{"formula": "cleavage of the Hf-O bond in HfF3-OSi(OH)3 (a model cluster for Hf silicate) by aqueous HCl", "case": "3 additional explicit water molecules, 1 M pre-associated etchant, alternative to the lowest pathway found, incoming group binds to the metal first", "xc": "LC-ωPBE-D3(BJ)/SMD//B3LYP-D4", "remark": "this method missed its lab check; the metal has fewer neighbors than in many solids, so may react far more easily than its film; the metal may hold too few waters; ωB97M-V's barriers on metals are below measured ones; forms with a further bridge, which can be much lower, were left out", "Gibbs energy barrier at 25 °C (largest rise from the reactants or any minimum reached first) [kJ/mol]": 46.6}
{"formula": "the reaction SiCl3CH2CHCH2* → CH2CHCH2* + SiCl3* on Ni/Si-terminated NiSi(010) (axes b < a < c)", "xc": "r2SCAN+rVV10//rev-vdW-DF2", "remark": "the same calculation in rev-vdW-DF2 missed its lab check; DFT didn't follow the whole path", "activation barrier from the adsorbed reactant [eV]": 0.97, "energy of the transition state relative to the gas-phase reactant [eV]": -1.53}
{"formula": "diamond cubic Si", "sg": "Fd-3m, no. 227", "case": "Au-Fe pair (Au_Si–Fe_i), global-minimum configuration found for each charge state", "xc": "HSE06", "remark": "the spin is unsure", "relaxation volume (charge +1, Fermi level at the valence band top) [Å³]": 8.6, "relaxation volume (charge +1, Fermi level at the conduction band bottom) [Å³]": 5.8, "slope of the formation energy with tensile biaxial strain in the (001) plane (charge +1, Fermi level at the valence band top, minimum over orientations) [meV/%]": -89, "slope of the formation energy with tensile biaxial strain in the (001) plane (charge +1, Fermi level at the valence band top, maximum over orientations) [meV/%]": -21, "slope of the formation energy with tensile strain under uniaxial stress along [110] (charge +1, Fermi level at the valence band top, minimum over orientations) [meV/%]": -80, "slope of the formation energy with tensile strain under uniaxial stress along [110] (charge +1, Fermi level at the valence band top, maximum over orientations) [meV/%]": 34}
{"formula": "wet etching of the Si-O bond of Si(OH)3-OAl(OH)3⁻ by OH⁻ (cluster model of a silicate of Al)", "case": "3 additional explicit water molecules, 1 M etchant, associative mechanism", "xc": "r2SCAN-D4/SMD//B3LYP-D4", "remark": "this method missed its lab check; continuum solvation is poor at so high a charge; includes the metal's uptake of water; the metal may hold too few waters; forms with a further bridge, which can be much lower, were left out", "Gibbs energy of the second intermediate relative to the separated reactants (adduct, 25 °C) [kJ/mol]": 50.4, "Gibbs energy of the third transition state relative to the separated reactants (Si-O breaks, 25 °C) [kJ/mol]": 60.9}
{"formula": "amorphous In-Ga-Zn oxide (In:Ga:Zn = 1:3:2)", "case": "O atom (bonded to 2 Ga and 1 Zn; 2.91 Å from the defect) at interstitial H (charge +1; as a hydroxyl; nearest metals Ga at 2.4 Å, Zn at 2.6 Å, In at 3.0 Å, Ga at 3.1 Å and Zn at 3.3 Å)", "xc": "r²SCAN", "remark": "such values missed their lab check; a learned potential made the glass", "quadrupole coupling C_Q of ¹⁷O [MHz]": 5.07, "field-gradient asymmetry η": 0.82}
{"formula": "gas-phase oxygen transfer Ir(C2H4)(acac) + N2O → IrO(C2H4)(acac) + N2", "case": "acac: acetylacetonate", "xc": "transition-state theory with Eckart tunneling on ωB97M-V//ωB97X-D3(BJ)", "remark": "this method missed its lab check on rates; spin-contaminated; needs a change of spin, so may be far slower; strong spin-orbit coupling is left out; a far lower saddle may exist", "log10 of the reaction probability per collision (100 °C, singlet path, high-pressure limit)": -4.7, "log10 of the reaction probability per collision (200 °C, singlet path, high-pressure limit)": -4.6, "log10 of the reaction probability per collision (300 °C, singlet path, high-pressure limit)": -4.6, "log10 of the reaction probability per collision (400 °C, singlet path, high-pressure limit)": -4.5}
{"formula": "Ni interstitial defect in hydrogenated amorphous silicon nitride with excess Si (SiN:H, 13 at.% H)", "case": "charge 0 e, most stable site in each amorphous cell, cell-averaged", "xc": "r²SCAN", "remark": "the glass is a bond-switching model", "net spin moment [μB]": 0.0}
{"formula": "anatase TiO2:F (I41/amd) with F_O on 1.56% of O sites, 9.1×10²⁰ cm⁻³", "case": "without spin-orbit coupling, periodic arrangement of neutral dopant atoms, undoped bulk r2SCAN cell dimensions", "xc": "TASK on r2SCAN geometries", "remark": "not checked against measurements", "number of free electrons per dopant": 1}